RPBE predicts that Co diffusion along the coincidence interface between Cu (111) and the N-terminated (0001) face of WC-type TaN (lattices matched 4:3 by surface cells, in-plane rotation 30°, TaN lattice strained to fit by -0.6% and -0.6%) (remark: the same calculation in r2SCAN missed its lab check; an idealized interface) has a vacancy-mediated migration barrier of substitutional Co on Cu sites along [-101], as an Co–vacancy pair of 0.67 eV and a vacancy-mediated migration barrier of substitutional Co on Cu sites along [1-21], as an Co–vacancy pair of 0.67 eV.